Simulation summary

Ba5Ga5Si (space group P-6m2) by PET-OMAD-S (machine-learned potential) → C44 15.60 GPa, ν (Hill average) 0.244, polycrystalline P-wave velocity 3.188 km s⁻¹, isotropic aggregate V_S 1.855 km s⁻¹, Debye temperature derived from elastic moduli 200.2 K
WNi7 (space group P-6m2, #187) by HSE06 hybrid DFT (remark: doubtful: a missing or small moment may come from starting with too little spin, or none) → C44 66.01 GPa
Cr3N2 (space group R-3c, #167) by SevenNet-0 (machine-learned potential) → C44 69.66 GPa, ν (Hill average) 0.382, polycrystalline P-wave velocity 6.969 km s⁻¹, isotropic aggregate V_S 3.046 km s⁻¹, Debye temperature derived from elastic moduli 488.6 K
Re3VS4Te4 (space group R3m, #160) by MACE-MPA-0 (machine-learned potential) → C44 33.01 GPa, ν (Hill average) 0.308, polycrystalline P-wave velocity 3.946 km s⁻¹, isotropic aggregate V_S 2.079 km s⁻¹, Debye temperature derived from elastic moduli 247.1 K
ZrPtSi (space group P-62m) by GGA-PBEsol → C44 107.3 GPa, ν (Hill average) 0.299, polycrystalline P-wave velocity 5.441 km s⁻¹, isotropic aggregate V_S 2.913 km s⁻¹, Debye temperature derived from elastic moduli 383.3 K
MoPt7 (space group I4/mmm, #139) by EAM (force field) → C44 73.31 GPa, ν (Hill average) 0.400, polycrystalline P-wave velocity 4.039 km s⁻¹, isotropic aggregate V_S 1.648 km s⁻¹, Debye temperature derived from elastic moduli 224.4 K
Fe3CuO (space group Pm-3m) by BEEF-vdW → C44 52.26 GPa, largest single-site spin moment (m_max) 2.389 μB, ν (Hill average) 0.308, polycrystalline P-wave velocity 5.809 km s⁻¹, isotropic aggregate V_S 3.057 km s⁻¹, Debye temperature derived from elastic moduli 452.6 K
Ni3AuAl2 (space group P6/mmm, #191) by PET-OMat-S (machine-learned potential) → C44 48.64 GPa, ν (Hill average) 0.317, polycrystalline P-wave velocity 4.973 km s⁻¹, isotropic aggregate V_S 2.575 km s⁻¹, Debye temperature derived from elastic moduli 349.6 K
ZnSc2SnO6 (space group R3, #146) by rigid-ion Morse (force field) → C44 83.52 GPa, ν (Hill average) 0.289, polycrystalline P-wave velocity 7.344 km s⁻¹, isotropic aggregate V_S 4.001 km s⁻¹, Debye temperature derived from elastic moduli 588.7 K
NiCo2Ir2ZnGa2 (space group P4mm, #99) by MACE-MPA-0 (machine-learned potential) → C44 109.0 GPa, ν (Hill average) 0.329, polycrystalline P-wave velocity 4.834 km s⁻¹, isotropic aggregate V_S 2.439 km s⁻¹, Debye temperature derived from elastic moduli 348.1 K
TiPdPb (space group F-43m, #216) by DFT-LDA → C44 51.03 GPa, ν (Hill average) 0.350, polycrystalline P-wave velocity 4.328 km s⁻¹, isotropic aggregate V_S 2.079 km s⁻¹, Debye temperature derived from elastic moduli 258.4 K
Pb4SnSTe4 (space group I4/mmm, #139) by PET-OMAD-S (machine-learned potential) → C44 7.55 GPa, ν (Hill average) 0.294, polycrystalline P-wave velocity 2.946 km s⁻¹, isotropic aggregate V_S 1.590 km s⁻¹, Debye temperature derived from elastic moduli 167.1 K